Calculated properties

crystal & symmetry & functional & result \\
\hline
Mg4WRh5 & P4/mmm & r²SCAN & n(W 5d) per atom summed over filled states 4.8; barycentre of the filled part of the W 5d band referenced to the Fermi energy -3.27 eV; n(Rh 4d) per atom summed over filled states 8.7; barycentre of the filled part of the Rh 4d band referenced to the Fermi energy -2.30 eV \\
KBaYB6O12 & R3 & r²SCAN & n(B 2p) per atom summed over filled states 1.1; VBM-referenced center of mass of the occupied B 2p partial DOS -4.59 eV; n(O 2p) per atom summed over filled states 4.9; VBM-referenced center of mass of the occupied O 2p partial DOS -2.56 eV \\
CaIrZnGa intermetallic & C2/m & r²SCAN & stiffness coefficient c$_{44}$ 57.2 GPa; stiffness coefficient c$_{55}$ 28.3 GPa; stiffness coefficient c$_{66}$ 37.3 GPa; stiffness coefficient c$_{15}$ -9.2 GPa; stiffness coefficient c$_{25}$ 0.5 GPa; stiffness coefficient c$_{35}$ 13.2 GPa \\
lanthanum yttrium magnesium oxide LaY$_{2}$MgO & P4/mmm & r²SCAN & n(La 5d) per atom summed over filled states 2.5; barycentre of the filled part of the La 5d band referenced to the Fermi energy -1.25 eV; n(La 4f) per atom summed over filled states 0.1; barycentre of the filled part of the La 4f band referenced to the Fermi energy -2.11 eV; n(Y 4d) per atom summed over filled states 2.0; barycentre of the filled part of the Y 4d band referenced to the Fermi energy -1.34 eV \\